HF2⁻ attack on a SiF3-OSiF3 cluster representing SiO2 with Si–O bond rupture in aqueous medium, plus 3 explicit H2O, etchant conc. 1 M, proceeding associatively | ωB97M-V/SMD//B3LYP-D4 (remark: this method missed its lab check) | electronic energy of INT1 (adduct) relative to the isolated reactants -109.7 kJ/mol | electronic energy of transition state 2 with respect to the isolated reactants, Si-F formation and H transfer -104.0 kJ/mol | electronic energy of transition state 3, where the silicon–oxygen bond breaks and hydrogen is transferred, relative to infinitely separated reactants -115.8 kJ/mol